DFT results

formula, case, method, remark, mean effective coordination number (ECoN) of Al, mean Al–ligand bond length [Å], average atoms-in-molecules (AIM) charge on aluminum [e], min. Al–Al pair distance [Å], minimum Al–oxygen vacancy separation [Å], mean change in the vectors of bonds distant from the dopant sites [Å]
a free-standing (111) film of 6 cation layers cut from monoclinic (P21/c) ZrO2, "bare, doped with 2 Al for Zr and 1 O vacancy per 49 Å² cell, dopants in the second cation layer", r²SCAN+rVV10, not checked against measurements, 4.55, 1.840, 2.50, 3.19, 2.70, 0.01
free-standing (001) slab of antipolar orthorhombic (Pbca) HfO₂ with 6 cation layers, "indexed to lattice parameters 10.0, 5.2 and 5.0 Å, clean slab, each 52 Å² surface cell containing 1 O vacancy and 2 Al on second-cation-layer Hf sites", r²SCAN+rVV10, not checked against measurements; includes a move of the O vacancy to the surface, 4.45, 1.832, 2.50, 3.17, 2.63, 0.05